Computed values

Within DFT (r2SCAN), Rh3Hf2Sc2 (R-3m) is found to have an ε_2 at 3 eV excluding the intraband (Drude) term of 9.7 and an ε_2 at 5 eV excluding the intraband (Drude) term of 13.
Within DFT (r2SCAN), MnCu2Te4 (Imma) is found to have a magnitude of the Mn spin magnetic moment with spin-orbit coupling of 3.73 μB and a net spin magnetic moment including spin–orbit interaction of 3.08 μB per formula unit.
Within DFT (r2SCAN), PuRb2F7 (C2/c) is found to have a CBM effective mass of 31.00 m0.
arsenic trichloride (P212121) was studied in r2SCAN + SOC, where its valence-band spin-splitting energy equals 3 meV and its conduction-band spin splitting Δ_c equals 12 meV.
Within DFT (r2SCAN), Zn5Pd3 (Cmmm) is found to have a real part of the dielectric function at 633 nm of -9.6 and an ε_2 at 633 nm of 9.9.
AgTlKF6 (C2) was studied in DFT (r2SCAN), where its computed min. direct gap equals 1.26 eV and its computed electronic band gap E_g with SOC included equals 1.22 eV.
Nb2Si (I4/mcm) was studied in DFT (r2SCAN), where its bulk modulus K equals 200 GPa.
Within hybrid DFT (HSE06), SnYNaCl6 (P-31c) is found to have a computed band gap of 4.1 eV.
Within r2SCAN+rVV10, C7H14BiNO2S2 (P21) is found to have an absolute value of the nuclear quadrupole coupling constant of bismuth of 593 MHz and a highest nuclear quadrupole resonance frequency of bismuth of 95.3 MHz.
Within r2SCAN+rVV10, C10H6Cu3N16O4 (P21/c) is found to have a computed min. direct gap of 1.03 eV.
Within DFT (r2SCAN), AlPdNiMg (F-43m) is found to have an average Bader charge of Mg of 1.60 e, an average Bader charge of Ni of -1.13 e, an average Bader charge of Pd of -1.97 e and an average Bader charge of Al of 1.50 e.
Within DFT (r2SCAN), Ni2CoLa (R3m) is found to have a width of the photon-energy range with hyperbolic dispersion of 0.00 eV and an average interband ε₂ between 800 and 2500 nm of 43.
TiBiTeO6 (P-31c) was studied in DFT (r2SCAN), where its B/G equals 2.29, its longitudinal wave velocity equals 5.77 km/s, its transverse acoustic velocity equals 3.03 km/s, its average elastic wave velocity v_m equals 3.39 km/s, its θ_Debye equals 425 K and its amorphous limit of the lattice thermal conductivity equals 1.2 W m⁻¹ K⁻¹.
Within r2SCAN+U, CoNa6F8 (Fm-3m) is found to have a mean atomic volume of 13 Å³/atom.
Within DFT (r2SCAN), LaSc3(BO3)4 (C2/c) is found to have a ΔE_hull of 0.0 meV/atom, a cohesive energy of the solid of 7.04 eV per atom and a ρ_calc of 3.80 g cm⁻³. As measured, it has a density of 3.8 g/cm³ (monoclinic, single crystal, undoped).
Within DFT (r2SCAN), PtMn2Sr8N8 (C2/m) is found to have a principal component of the electric field gradient at the manganese site of -1.71 ×10²¹ V/m², an EFG asymmetry parameter η at the Mn site of 0.21, an absolute value of the nuclear quadrupole coupling constant of manganese of 13.7 MHz and a highest nuclear quadrupole resonance frequency of manganese of 4.06 MHz.
Within r2SCAN+U, ZnMg6CuO8 (P4/mmm) is found to have an average spin moment per Cu atom including induced moments of 1 μB.
Within r2SCAN+U+rVV10, HgMnF2 (R-3m) is found to have a threshold photon energy ħω_ib for interband absorption of 1.30 eV, a solar absorptance α_s (opaque) of 67 %, a visible light transmittance of a 10 nm film of 46 %, a width of the photon-energy range with hyperbolic dispersion of 0.00 eV and an average interband ε₂ between 800 and 2500 nm of 2.3.
Y3NiPt2Sn3 (P-62m) was studied in DFT (r2SCAN), where its perceptual lightness L* equals 75, its CIE a* equals 6, its b* coordinate in CIELAB colour space equals 4 and its colour coordinate C* (CIELAB) equals 7.
Within DFT (r2SCAN), Na2Cd3Si3O10 (C2/c) is found to have a ΔH_f of -2.3 eV per atom.
Ti4OTe9I4 (C2/c) was studied in r2SCAN+rVV10 shifted to the HSE06 gap, where its refractive index n for 589 nm light polarised almost normal to the a–b plane equals 3.25, its b-axis refractive index at 589 nm equals 3.46 and its refractive index at 589 nm for light polarized at 6° to a equals 3.66.
Within DFT (r2SCAN), Sn4NiCa3 (Pmmn) is found to have a perceptual lightness L* of 75, a CIE a* of 0.00, a b* coordinate in CIELAB colour space of -2 and a colour coordinate C* (CIELAB) of 2.
DyH6P3O6 (C2/m) was studied in r2SCAN+rVV10, where its effective electron mass in the b direction equals 1.1 m0, its effective electron mass at 4° to the c direction equals 1.3 m0 and its electron effective mass at 4° from the normal to the bc plane equals 5.2 m0.
Within DFT (r2SCAN), BiPd9Ca2 (P4/mmm) is found to have a N(E_F) with SOC of 0.64 per eV per atom.
K3RhF6 (C2/m) was studied in DFT (r2SCAN), where its VB1–VB2 splitting equals 0.00 eV.
Na2Co(AsO4)(CO3) (P21/m) was studied in r2SCAN+U shifted to the HSE06 gap, where its n(0) equals 1.74, its optical dielectric constant equals 3.01, its refractive index at 589 nm equals 1.77, its long-wavelength refractive-index anisotropy equals 0.128, its birefringence Δn at 589 nm equals 0.138 and its Abbe's number equals 26.
RhCoHfMg (F-43m) was studied in DFT (r2SCAN), where its R at λ = 450 nm equals 42 %, its R at λ = 550 nm equals 52 %, its R at λ = 633 nm equals 53 % and its R at λ = 650 nm equals 53 %.
YRb3As2S8 (P21) was studied in r2SCAN+rVV10, where its minimum As–S interatomic distance equals 2.13 Å, its minimum Y–S interatomic distance equals 2.76 Å and its minimum Rb–S interatomic distance equals 3.25 Å.
The Mössbauer signal from 193Ir nuclei in Ir3MnCa2Si4 (P-4m2) was studied in DFT (r2SCAN), where its mean IS (vs. metallic Ir) equals 1.14 mm/s.
ZnIr2Ti (Fm-3m) was studied in DFT (r2SCAN), where its density of states at the Fermi energy equals 0.076 per eV per atom.
Within hybrid DFT (HSE06), SnPtSr (Pnma) is found to have a computed band gap of 0.0 eV.
Fe2Rb3Se4 (Pnma) was studied in r2SCAN+rVV10, where its electron occupation of the 4p subshell per rubidium atom equals 6.0, its DOS-weighted average of E − E_VBM over occupied Rb 4p states equals -11.04 eV, its electron occupation of the 3d subshell per iron atom equals 6.3, its DOS-weighted average of E − E_VBM over occupied Fe 3d states equals -3.35 eV, its electron occupation of the 4p subshell per selenium atom equals 5.1 and its DOS-weighted average of E − E_VBM over occupied Se 4p states equals -2.09 eV.